DFT results

formula  space group  case  theory  remark  result
cubic Ge1 Mg6 O8  Fm-3m  V<sub>O</sub>, 24e site (0.23, 0, 0)  r²SCAN with HSE06 band edges  further charges may be stable  number of unpaired electrons (q = +2) 0.00; number of unpaired electrons (q = +1) 1; number of unpaired electrons (q = 0) 0.00
cubic Bi4 Cu3 La3  I-43d  Sn<sub>Bi</sub>  r²SCAN+rVV10 with HSE06 band edges  -  number of unpaired electrons (q = 0) 1; number of unpaired electrons (q = -1) 0.00
tetragonal Ba1 Mo4 O16 P2  I-42m  C<sub>O</sub>, 8i site at (0.13, 0.13, 0.59)  r²SCAN with HSE06 band edges  further charges may be stable  number of unpaired electrons (q = 0) 0.00; number of unpaired electrons (q = -1) 1; number of unpaired electrons (q = -2) 0.00
GaAl3O6  R-3  Si on Ga's site  r²SCAN with HSE06 band edges  -  number of unpaired electrons (q = +1) 0.00; number of unpaired electrons (q = 0) 1; number of unpaired electrons (q = -1) 0.00
trigonal In2 O9 Sc4  P-3c1  Cr<sub>Sc</sub>, Wyckoff position 4d (1/3, 2/3, 0.31)  r²SCAN with HSE06 band edges  -  number of unpaired electrons (q = +3) 0.00; number of unpaired electrons (q = +2) 1; number of unpaired electrons (q = +1) 2; number of unpaired electrons (q = 0) 3; number of unpaired electrons (q = -1) 4
tetragonal C1 Li2 N2  I4/mmm  P<sub>N</sub>  r²SCAN with HSE06 band edges  -  number of unpaired electrons (q = +1) 1; number of unpaired electrons (q = 0) 0.00
orthorhombic Ba2 C2 F3 O6 Y1  Pbcn  K<sub>Ba</sub>  r²SCAN with HSE06 band edges  further charges may be stable  number of unpaired electrons (q = 0) 1; number of unpaired electrons (q = -1) 0.00
tetragonal Ag3 Bi1 O3  I4<sub>1</sub>  Bi<sub>i</sub>  r²SCAN with HSE06 band edges  further charges may be stable  number of unpaired electrons (q = +3) 0.00; number of unpaired electrons (q = +1) 0.00; number of unpaired electrons (q = 0) 1; number of unpaired electrons (q = -1) 0.00
rhombohedral ordered Sr<sub>0.5</sub>Ca<sub>0.5</sub>Te<sub>0.5</sub>Se<sub>0.5</sub>  R3m  Fe<sub>Ca</sub>  r²SCAN+rVV10 with HSE06 band edges  -  number of unpaired electrons (q = +1) 5; number of unpaired electrons (q = 0) 4; number of unpaired electrons (q = -1) 3
triclinic F1 O17 Pr5 Se3 Si2  P-1  V<sub>Si</sub>, 2i site at (0.12, 0.72, 0.38)  r²SCAN with HSE06 band edges  -  number of unpaired electrons (q = +3) 1; number of unpaired electrons (q = +2) 0.00; number of unpaired electrons (q = 0) 0.00; number of unpaired electrons (q = -2) 0.00; number of unpaired electrons (q = -4) 0.00
monoclinic Rb2 S4 Sr1 Th1  P2/m  Th<sub>Sr</sub>  r²SCAN+rVV10 with HSE06 band edges  further charges may be stable  number of unpaired electrons (q = +2) 0.00; number of unpaired electrons (q = +1) 1
chalcopyrite AgGaS2  I-42d  Ga on S's site  r²SCAN with HSE06 band edges  further charges may be stable  number of unpaired electrons (q = +3) 0.00; number of unpaired electrons (q = +1) 0.00; number of unpaired electrons (q = 0) 1; number of unpaired electrons (q = -1) 0.00
tetragonal ordered Mg<sub>0.5</sub>Hg<sub>0.25</sub>Zn<sub>0.25</sub>S  I-42m  Li<sub>Hg</sub>  r²SCAN with HSE06 band edges  further charges may be stable  number of unpaired electrons (q = 0) 1; number of unpaired electrons (q = -1) 0.00
monoclinic Cu2 Hg1 Se1 Si1 Te3  Cm  Eu<sub>Hg</sub>  r²SCAN+rVV10 with HSE06 band edges  -  number of unpaired electrons (q = 0) 7
rhombohedral Cd1 Ga4 P4 S1  R3m  V<sub>Cd</sub>  r²SCAN with HSE06 band edges  further charges may be stable  number of unpaired electrons (q = -1) 1; number of unpaired electrons (q = -2) 0.00
tetragonal Ag2 Mg1 S4 Si1  I-4  Ni<sub>Mg</sub>  r²SCAN with HSE06 band edges  further charges may be stable  number of unpaired electrons (q = +1) 3; number of unpaired electrons (q = 0) 2; number of unpaired electrons (q = -1) 1
monoclinic La2 O7 Zr2  C2/m  Zr<sub>La</sub>  r²SCAN with HSE06 band edges  further charges may be stable  number of unpaired electrons (q = +1) 0.00; number of unpaired electrons (q = 0) 1
SrCa8As6  R-3  La on Sr's site  r²SCAN+rVV10 with HSE06 band edges  further charges may be stable  number of unpaired electrons (q = +1) 0.00; number of unpaired electrons (q = 0) 1
monoclinic O9 P2 Sr2 Ti1  Cc  Ti<sub>i</sub>  r²SCAN with HSE06 band edges  further charges may be stable  number of unpaired electrons (q = +4) 0.00; number of unpaired electrons (q = +3) 1; number of unpaired electrons (q = +2) 2; number of unpaired electrons (q = +1) 1
triclinic Bi1 Cu1 O8 W2  P-1  Bi<sub>Cu</sub>  r²SCAN with HSE06 band edges  further charges may be stable  number of unpaired electrons (q = +2) 0.00; number of unpaired electrons (q = +1) 1; number of unpaired electrons (q = 0) 0.00
Li5La5Si4N12  P-4b2  Al on Si's site  r²SCAN with HSE06 band edges  further charges may be stable  number of unpaired electrons (q = 0) 1; number of unpaired electrons (q = -1) 0.00
ScVO4  Cmcm  interstitial H  r²SCAN with HSE06 band edges  -  number of unpaired electrons (q = +1) 0.00; number of unpaired electrons (q = 0) 1
tetragonal Cd1 Cs1 H5 Rb2  I4/mcm  In<sub>Cd</sub>  r²SCAN with HSE06 band edges  -  number of unpaired electrons (q = +1) 0.00; number of unpaired electrons (q = 0) 1; number of unpaired electrons (q = -1) 0.00
triclinic Ag6 Mo10 O33  P-1  V<sub>Mo</sub>, 2i site at (0.18, -0.0, 0.68)  r²SCAN with HSE06 band edges  further charges may be stable  number of unpaired electrons (q = 0) 0.00; number of unpaired electrons (q = -1) 1; number of unpaired electrons (q = -2) 2; number of unpaired electrons (q = -3) 1; number of unpaired electrons (q = -4) 0.00; number of unpaired electrons (q = -6) 0.00
tetragonal ordered SrSe<sub>0.75</sub>S<sub>0.25</sub>  P4/mmm  V<sub>S</sub>  r²SCAN+rVV10 with HSE06 band edges  further charges may be stable  number of unpaired electrons (q = +2) 0.00; number of unpaired electrons (q = +1) 1; number of unpaired electrons (q = 0) 0.00
wollastonite (CaSiO<sub>3</sub>)  P-1  C<sub>O</sub>, 2i site at (0.27, 0.32, 0.28)  r²SCAN with HSE06 band edges  -  number of unpaired electrons (q = +4) 0.00; number of unpaired electrons (q = +3) 1; number of unpaired electrons (q = +2) 0.00; number of unpaired electrons (q = +1) 1; number of unpaired electrons (q = 0) 2; number of unpaired electrons (q = -1) 1
orthorhombic Cu1 Hf2 La1 N4  Cmcm  V<sub>Hf</sub>  r²SCAN with HSE06 band edges  -  number of unpaired electrons (q = -2) 0.00; number of unpaired electrons (q = -3) 1; number of unpaired electrons (q = -4) 0.00
AgGaGeS4  I-4  Ag on Ga's site  r²SCAN with HSE06 band edges  further charges may be stable  number of unpaired electrons (q = +2) 0.00; number of unpaired electrons (q = 0) 2; number of unpaired electrons (q = -1) 1; number of unpaired electrons (q = -2) 0.00
stannite Ag<sub>2</sub>CdSnS<sub>4</sub>  -  vanadium on the tin site  r²SCAN+rVV10 with HSE06 band edges  -  number of unpaired electrons (q = +1) 0.00; number of unpaired electrons (q = 0) 1; number of unpaired electrons (q = -1) 2
benitoite-type BaSnSi3O9  -  Sn-on-Si antisite defect  r²SCAN with HSE06 band edges  -  number of unpaired electrons (q = +1) 1; number of unpaired electrons (q = 0) 0.00; number of unpaired electrons (q = -1) 1; number of unpaired electrons (q = -2) 0.00
tetragonal ordered Hg<sub>0.5</sub>Cd<sub>0.5</sub>Te  P-4m2  Fe<sub>Cd</sub>  r²SCAN+rVV10 with HSE06 band edges  -  number of unpaired electrons (q = +1) 5; number of unpaired electrons (q = 0) 4
monoclinic C1 Cs1 Li1 N2  P2/c  Sr<sub>Cs</sub>  r²SCAN with HSE06 band edges  -  number of unpaired electrons (q = +1) 0.00; number of unpaired electrons (q = 0) 1; number of unpaired electrons (q = -1) 0.00